Calculated properties

With r2SCAN meta-GGA, we obtain for AlAs2Ni7Sb2 (I4/mmm, No. 139) an electric field gradient V_zz at Al of -0.33 ×10²¹ V/m², an asymmetry parameter η of the Al EFG tensor of 0.00, an Al quadrupolar coupling magnitude of 1.16 MHz, a highest NQR transition frequency for Al of 0.348 MHz, an electric field gradient V_zz at Sb of 4.14 ×10²¹ V/m² and an asymmetry parameter η of the Sb EFG tensor of 0.00.